P2/c YTaO4(001) on Fm-3m CaF2(110), fit 2 by r2SCAN+rVV10 with HSE06 band edges => valence band offset of YTaO₄ with respect to CaF₂ 2.18 eV, conduction band offset of YTaO₄ with respect to CaF₂ -1.68 eV
Fm-3m K2PtCl6(111) on Fm-3m Tl2PtCl6(111) by r2SCAN+rVV10 with HSE06 band edges => valence band offset of K₂PtCl₆ with respect to Tl₂PtCl₆ -0.333 eV, conduction band offset of K₂PtCl₆ with respect to Tl₂PtCl₆ 0.0312 eV
Fm-3m SrO(100) on Cmcm InPO4(011) by r2SCAN+rVV10 with HSE06 band edges => valence band offset of SrO with respect to InPO₄ 1.49 eV, conduction band offset of SrO with respect to InPO₄ 1.73 eV
rhombohedral Ga₇Te₁₀(01-12)/trigonal SiO₂(01-11) heterointerface by r2SCAN+rVV10 with HSE06 band edges => valence band offset of Ga₇Te₁₀ with respect to SiO₂ 4.86 eV, conduction band offset of Ga₇Te₁₀ with respect to SiO₂ -1.52 eV
P63mc BeO(11-20) on P42/mnm MnF2(100) by r2SCAN+rVV10 with HSE06 band edges => valence band offset of BeO with respect to MnF₂ -1.35 eV, conduction band offset of BeO with respect to MnF₂ 3.42 eV
trigonal HfS₂(0001)/monoclinic V₂O₅(001) heterointerface by r2SCAN+rVV10 with HSE06 band edges => valence band offset of HfS₂ with respect to V₂O₅ 2.26 eV, conduction band offset of HfS₂ with respect to V₂O₅ 1.27 eV
Fm-3m SrF2(111) on Pnma SrV2O6(100), fit 2 by r2SCAN+rVV10 with HSE06 band edges => valence band offset of SrF₂ with respect to SrV₂O₆ 1.03 eV, conduction band offset of SrF₂ with respect to SrV₂O₆ 5.90 eV
orthorhombic Ca₂Ge(100)/orthorhombic SrSi₆N₈(100) heterointerface, fit 2 by r2SCAN+rVV10 with HSE06 band edges => valence band offset of Ca₂Ge with respect to SrSi₆N₈ 2.77 eV, conduction band offset of Ca₂Ge with respect to SrSi₆N₈ -0.980 eV
Pbca HfO2(001) on Pnma LaBO3(101) by r2SCAN+rVV10 with HSE06 band edges => valence band offset of HfO₂ with respect to LaBO₃ -0.325 eV, conduction band offset of HfO₂ with respect to LaBO₃ -1.05 eV
R-3c Ga2O3(10-11) on Pca21 Bi2MoO6(110) by r2SCAN+rVV10 with HSE06 band edges => valence band offset of Ga₂O₃ with respect to Bi₂MoO₆ -1.24 eV, conduction band offset of Ga₂O₃ with respect to Bi₂MoO₆ 0.352 eV
trigonal La₂O₃(0001)/rhombohedral Bi₂Te₃(0001) heterointerface by r2SCAN+rVV10 with HSE06 band edges => valence band offset of La₂O₃ with respect to Bi₂Te₃ -1.36 eV, conduction band offset of La₂O₃ with respect to Bi₂Te₃ 3.66 eV
F-43m CdS(110) on P63/mmc AgAlO2(10-10) by r2SCAN+rVV10 with HSE06 band edges => valence band offset of CdS with respect to AgAlO₂ 0.172 eV, conduction band offset of CdS with respect to AgAlO₂ -0.594 eV